DFT results

We ran hybrid DFT (HSE06) on Sr(Zr)–Nb(Zr) in baddeleyite (zirconia) (charge -2, spin 1/2, about C1 symmetry, nucleus: O with 1 Zr at 1.99 Å, 1 Nb at 2.01 Å and 1 Sr at 2.44 Å, 2.01 Å from the atom with the most spin) and found that its isotropic hyperfine parameter a for ¹⁷O is 4.39 MHz, its anisotropic ¹⁷O hyperfine coupling constant b (A∥ = a + 2b) is -4.24 MHz, its integrated spin magnetization in the atom's Voronoi volume is 0.038 electrons, its s-projected spin magnetization within the atom's PAW sphere is -0.001 electrons and its integrated p spin density inside the atomic PAW sphere is 0.005 electrons. We ran hybrid DFT (HSE06) on Y(Al)–Mg(Al) in sapphire (alumina) (charge +1, spin 1, about C1 symmetry, nucleus: O with 3 Al at 1.88 to 2.13 Å, with the most spin) and found that its isotropic hyperfine parameter a for ¹⁷O is -25.6 MHz, its anisotropic ¹⁷O hyperfine coupling constant b (A∥ = a + 2b) is -57.0 MHz, its ¹⁷O C_Q is -12.2 MHz, its quadrupole asymmetry parameter is 0.25, its integrated spin magnetization in the atom's Voronoi volume is 0.735 electrons and its s-projected spin magnetization within the atom's PAW sphere is 0.012 electrons. When V(Si)–V(O) in zircon (ZrSiO₄) (charge -3, spin 1/2, about Cs symmetry, nucleus: O with 1 Si at 1.63 Å and 2 Zr at 2.16 to 2.23 Å, 2.23 Å from the atom with the most spin) is calculated with hybrid DFT (HSE06), the isotropic hyperfine parameter a for ¹⁷O is -5.33 MHz, the anisotropic ¹⁷O hyperfine coupling constant b (A∥ = a + 2b) is -0.34 MHz, the ¹⁷O C_Q is -2.94 MHz, the quadrupole asymmetry parameter is 0.70, the integrated spin magnetization in the atom's Voronoi volume is 0.007 electrons and the integrated p spin density inside the atomic PAW sphere is -0.002 electrons. When N on O's site next to interstitial H in hexagonal La2O3 (P-3m1) (charge -1, spin 1/2, on the O site with 6 La at a mean 2.73 Å, about C3v symmetry, nucleus: O with 4 La at 2.30 to 2.42 Å and 1 H at 2.64 Å, 2.64 Å from the atom with the most spin, mean of 3 alike) is calculated with PBEsol on HSE06 geometries (remark: this charge is never the stable one), the isotropic hyperfine parameter a for ¹⁷O is -0.57 MHz, the anisotropic ¹⁷O hyperfine coupling constant b (A∥ = a + 2b) is -3.01 MHz, the ¹⁷O C_Q is 0.85 MHz and the integrated spin magnetization in the atom's Voronoi volume is 0.039 electrons. When Li(Mg)–B(Mg) in MgO (magnesium oxide) (charge +1, spin 1/2, about Cs symmetry, nucleus: O with 5 Mg at 2.13 to 2.20 Å, with the most spin) is calculated with PBEsol on HSE06 geometries (remark: HSE06, which gave the structure, may spread the hole too far), the isotropic hyperfine parameter a for ¹⁷O is -17.6 MHz, the anisotropic ¹⁷O hyperfine coupling constant b (A∥ = a + 2b) is -60.3 MHz, the ¹⁷O C_Q is -7.15 MHz and the integrated spin magnetization in the atom's Voronoi volume is 0.411 electrons. We ran DD-PBE0 on HSE06 geometries on V(O)–Mg(Ti) in rutile titanium dioxide (charge +1, spin 1/2, about C1 symmetry, nucleus: O with 3 Ti at 1.93 to 2.14 Å, 2.58 Å from the atom with the most spin) (remark: this charge is never the stable one) and found that its isotropic hyperfine parameter a for ¹⁷O is -10.2 MHz, its anisotropic ¹⁷O hyperfine coupling constant b (A∥ = a + 2b) is -12.0 MHz, its ¹⁷O C_Q is -1.78 MHz and its integrated spin magnetization in the atom's Voronoi volume is 0.071 electrons. When F on O's site next to Mg on Ti's site in tetragonal SrTiO3 (I4/mcm) (charge 0, spin 1/2, on the O site with 4 Sr and 2 Ti at a mean 2.49 Å, about C1 symmetry, nucleus: O with 2 Ti at 1.92 to 2.07 Å and 2 Sr at 2.62 to 2.72 Å, 2.57 Å from the atom with the most spin) is calculated with PBEsol on HSE06 geometries (remark: this charge is never the stable one; some of the distortion may be the host's own), the isotropic hyperfine parameter a for ¹⁷O is -9.30 MHz, the anisotropic ¹⁷O hyperfine coupling constant b (A∥ = a + 2b) is -22.7 MHz, the ¹⁷O C_Q is -2.21 MHz and the integrated spin magnetization in the atom's Voronoi volume is 0.149 electrons. We ran DD-PBE0 on HSE06 geometries on Sc on Hf's site next to Si on Hf's site in monoclinic HfO2 (P21/c) (charge -2, spin 1/2, about C1 symmetry, nucleus: O with 1 Si at 1.68 Å, 1 Hf at 2.09 Å and 1 Sc at 2.15 Å, 1.68 Å from the atom with the most spin) and found that its isotropic hyperfine parameter a for ¹⁷O is -33.0 MHz, its anisotropic ¹⁷O hyperfine coupling constant b (A∥ = a + 2b) is -8.59 MHz, its ¹⁷O C_Q is -2.52 MHz and its integrated spin magnetization in the atom's Voronoi volume is 0.050 electrons.